Computed values

Compound	Case	Theory	Remark	Thermochemical threshold energy at 0 K [eV]
gas-phase dissociative electron attachment e⁻ + SiCl2(NEtMe) → SiCl2 + NEtMe⁻	-	r2SCAN-D4//ωB97X-D3(BJ)	not checked against measurements	1.81
electron-impact cracking of SiFClI gas to SiFCl⁺ + I + 2e⁻	-	PBE0-D3(BJ)//ωB97X-D3(BJ)	not checked against measurements	11.48
the gas-phase ion-pair formation e⁻ + IrCp(CO)(OH2) → Ir(CO)(OH2)⁺ + Cp⁻ + e⁻	-	B2GP-PLYP-D3(BJ)//ωB97X-D3(BJ)	not checked against measurements	9.07
gas-phase dissociative electron attachment e⁻ + GeMe3(NC4H8) → GeMe2(NC4H8)⁻ + CH3	ligand: pyrrolidino	r2SCAN-D4//ωB97X-D3(BJ)	not checked against measurements	1.72